Computed values

crystal; space group; system; method; remark; result
hexagonal Hf12TlInGe4C6; P-6, hexagonal; -; r²SCAN; -; cell volume per atom 16.5 Å3/atom
Pr12In5As9; P31m; -; r2SCAN+rVV10; -; cell volume per atom 28.2 Å3/atom
monoclinic Ti3SnO8(10-1) surface; P2, monoclinic; -; r2SCAN+rVV10; a learned potential puts a cut that couldn't be used 0.43 J/m² lower; "semilocal EA 5.77 eV; semilocal ionization energy 8.64 eV"
double perovskite Sr2ZnWO6(10-2) surface; P2_1/c, monoclinic; -; r²SCAN; -; E_surf 1.11 J/m2
orthorhombic Ba2CdAs2; Pnma, orthorhombic; neutral Cd-site vacancy, Cd-rich regime; r²SCAN; -; formation enthalpy 2.05 eV
cubic W2Be3Si(221) surface; P4_332, cubic; -; r²SCAN; -; E_surf 2.65 J/m2
orthorhombic BaAg2SiS4; I222, orthorhombic; -; r²SCAN; -; electronic contribution to the dielectric constant from r2SCAN 5.74
stannite Cu2CdSnS4; I-42m, tetragonal; -; r2SCAN+rVV10; -; compression modulus 75 GPa
tetragonal YCo2P2(102) surface; I4/mmm, tetragonal; -; r²SCAN; -; E_surf 1.55 J/m2
cubic TiFeIr2; Fm-3m, cubic; -; r²SCAN; -; magnetic moment 1.07 Bohr magnetons per atom
tetragonal Co2VF6; P4_2/mnm, tetragonal; neutral Co-site vacancy, Co-rich regime; r2SCAN+U; -; formation enthalpy 0.86 eV
rhombohedral LiAl2SbO6; R3, rhombohedral; -; r²SCAN; -; compression modulus 186 GPa
rhombohedral Fe6Ga; R-3m, rhombohedral; -; r²SCAN; -; minimum site-exchange energy of two unlike atoms 0.05 eV
RbY5Te14; C2/c; -; r2SCAN+rVV10; -; "density 5.91 g/cm^3; energy relative to the most stable decomposition products 21 meV atom⁻¹; atomisation energy per atom 4.06 eV atom⁻¹; D(E_F) 0.16 per eV per atom"
orthorhombic Al5Si4C4N5; Cmc2_1, orthorhombic; -; r2SCAN+rVV10; -; compression modulus 220 GPa
monoclinic Mg2HfTiPd4Cd2; C2/m, monoclinic; -; r²SCAN; -; formation energy per atom -0.54 eV atom⁻¹